Simulation summary

HISS run on orthorhombic BaPdBi2 (Cmcm, orthorhombic) finished: calculated band gap = 0.0 eV
rVV10 run on triclinic C10H22MnN4O16P4 (P-1, triclinic), at 5 GPa finished: lowest ω_opt(Γ) (< 0 if imaginary) = 64.26 1/cm
WC run on CdZn5S6 (R3), +3% uniaxial strain along [11-20] finished: calculated band gap = 1.9 eV
PET-OMAD-S (machine-learned potential) run on Al3Ga3S6TeSe2 (Cm), +2% biaxial strain in the (001) plane finished: volume per atom = 24 Å³ per atom
HSEsol run on bcc argon finished: calculated band gap = 10.1 eV; vs measured: Ar (solid, Fm-3m): band gap 14.16 eV
HSE run on orthorhombic Rb2PtBrCl2I (Amm2, orthorhombic) finished: calculated band gap = 2.8 eV
GGA-PBEsol run on antiperovskite Sr3SnO (Pm-3m, cubic), -3% biaxial strain in the (001) plane finished: volume per atom = 25 Å³ per atom
r2SCAN+D3(BJ) run on C12H18Cd2Cl4N6S2 (P-1) (remark: doubtful) finished: hole eff. mass (directional harmonic avg.) = 6.186 m_e
SCAN run on hexagonal Zr5Ge3 (P6_3/mcm, hexagonal), +2% biaxial strain in the (0001) plane finished: density of electronic states g(E) within roughly 0.4 eV on either side of the Fermi level = 0.494 states/eV per atom
rev-vdW-DF2 run on trigonal In7GaSe4S4 (P3m1, trigonal) finished: me* = 0.11 m_e
SevenNet-0 (machine-learned potential) run on tetragonal CeAgAuGa2 (P4/nmm, tetragonal) finished: formation energy from the elements = -0.4 eV/atom
MS0 run on orthorhombic AgSn2Se3 (Immm, orthorhombic), +2% biaxial strain in the (001) plane finished: density of electronic states g(E) within roughly 0.2 eV on either side of the Fermi level = 0.356 states/eV per atom
r2SCAN+D3(BJ) run on orpiment (arsenic(III) sulfide), -2% biaxial strain in the (010) plane finished: longest S–X distance (X = first-shell neighbor) = 2.288 angstrom, (010) out-of-plane strain = 1.046 %
optB88-vdW run on orthorhombic TaW3Se8 (Pmm2, orthorhombic), +0.8% biaxial strain in the (010) plane finished: calculated band gap = 0.0 eV
GGA-PBEsol run on tetragonal CsNa2NbO4 (I-42m, tetragonal) finished: mass density = 3.936 g/cc, mean nearest-neighbour (NN) spacing = 2.122 angstrom, a-axis length = 5.993 angstrom, lattice constant c = 7.888 angstrom, average distance from the Nb site to its 4 nearest neighbors = 1.856 angstrom
r²SCAN run on wurtzite HgS (P63mc) finished: a-axis length = 4.201 angstrom, lattice constant c = 6.855 angstrom, mass density = 7.373 g/cc, mean nearest-neighbour (NN) spacing = 2.569 angstrom; vs measured: HgS (cinnabar, P3121): density 8.2 g/cm³ (calculated from cell data, X-ray cell)